DFT results

Q: What does r2SCAN give for V2MoFe in P4/mmm?
A: The interband part of Im ε(ω) at a photon energy of 0.5 eV is 52, the interband part of Im ε(ω) at a photon energy of 0.75 eV is 48, the interband part of Im ε(ω) at a photon energy of 1 eV is 43, the interband part of Im ε(ω) at a photon energy of 1.25 eV is 33, the interband part of Im ε(ω) at a photon energy of 1.5 eV is 29 and the interband part of Im ε(ω) at a photon energy of 2 eV is 33.

Task: estimate the r2SCAN shifted to the HSE06 gap result for Ba(BF4)2 in R-3m.
Answer: long-wavelength refractive index 1.41, ion-clamped dielectric constant 1.99, n at 589 nm 1.41, long-wavelength birefringence 0.004, birefringence value (Δn) at λ = 589 nm 0.004 and Abbe number Vd 130

Q: What does r2SCAN give for AlAuPd4 in C2/m?
A: The L* value is 81, the colour parameter a* is 1, the CIE b* is 5 and the chroma in the CIE L*a*b* colour space is 5.

Task: estimate the r2SCAN+U result for Fe2O7Ti2 in C2/m.
Answer: hole effective mass at 12° from the a* axis 1.1 m₀, mh* along b 1.8 m₀ and hole mass 12° off the c-axis 3.1 m₀